the francium thallium chloride Fr<sub>3</sub>TlCl<sub>4</sub> (P2/c) was studied in r2SCAN+rVV10, where its Bader partial charge averaged over Fr sites equals 0.86 e, its Bader partial charge averaged over Tl sites equals 0.74 e and its Bader partial charge averaged over Cl sites equals -0.83 e.
the cadmium zinc chloride Cd<sub>2</sub>ZnCl<sub>6</sub> (C2/c) was studied in r2SCAN+rVV10, where its Bader partial charge averaged over Cd sites equals 1.21 e, its Bader partial charge averaged over Zn sites equals 1.20 e and its Bader partial charge averaged over Cl sites equals -0.60 e.
Within r2SCAN meta-GGA, BaSiO<sub>3</sub> (P-1) is found to have a Bader partial charge averaged over Ba sites of 1.65 e, a Bader partial charge averaged over Si sites of 3.30 e and a Bader partial charge averaged over O sites of -1.65 e.
Sr6Rh2Au (P-31m) was studied in r2SCAN meta-GGA, where its Bader partial charge averaged over Sr sites equals 1.12 e, its Bader partial charge averaged over Rh sites equals -2.34 e and its Bader partial charge averaged over Au sites equals -2.06 e.
La3Au9Sn2 (Immm) was studied in r2SCAN meta-GGA, where its Bader partial charge averaged over La sites equals 1.71 e, its Bader partial charge averaged over Au sites equals -0.67 e and its Bader partial charge averaged over Sn sites equals 0.45 e.
LaCuSnTeSe2 (Cmcm) was studied in r2SCAN+rVV10, where its Bader partial charge averaged over La sites equals 1.76 e, its Bader partial charge averaged over Cu sites equals 0.20 e, its Bader partial charge averaged over Sn sites equals 0.94 e, its Bader partial charge averaged over Te sites equals -0.86 e and its Bader partial charge averaged over Se sites equals -1.02 e.
Tl4Sc3PaTe8 (R-3m) was studied in r2SCAN+rVV10, where its Bader partial charge averaged over Tl sites equals 0.49 e, its Bader partial charge averaged over Sc sites equals 1.66 e, its Bader partial charge averaged over Pa sites equals 1.80 e and its Bader partial charge averaged over Te sites equals -1.09 e.
Mg2Pt9Ga (P4/mmm) was studied in r2SCAN meta-GGA, where its Bader partial charge averaged over Mg sites equals 1.66 e, its Bader partial charge averaged over Pt sites equals -0.48 e and its Bader partial charge averaged over Ga sites equals 0.99 e.
Within r2SCAN meta-GGA, the tin tantalum oxide SnTaO<sub>3</sub> (C2) is found to have a Bader partial charge averaged over Sn sites of 0.78 e, a Bader partial charge averaged over Ta sites of 2.99 e and a Bader partial charge averaged over O sites of -1.26 e.
Within r2SCAN+U+rVV10, the sodium chromium bromide Na<sub>2</sub>CrBr<sub>4</sub> (C2/m) is found to have a Bader partial charge averaged over Na sites of 0.87 e, a Bader partial charge averaged over Cr sites of 1.27 e and a Bader partial charge averaged over Br sites of -0.75 e.
Within r2SCAN meta-GGA, Th2OsSi3 (Fmmm) is found to have a Bader partial charge averaged over Th sites of 1.77 e, a Bader partial charge averaged over Os sites of -1.79 e and a Bader partial charge averaged over Si sites of -0.58 e.
Within r2SCAN meta-GGA, BaPt<sub>2</sub>Sn<sub>2</sub> intermetallic (P2<sub>1</sub>/m) is found to have a Bader partial charge averaged over Ba sites of 1.31 e, a Bader partial charge averaged over Pt sites of -1.18 e and a Bader partial charge averaged over Sn sites of 0.52 e.